hcp Os, +0.75% biaxial strain in the (0001) plane by r2SCAN meta-GGA (remark: without LO-TO splitting) → highest Γ-point phonon frequency 221 cm-1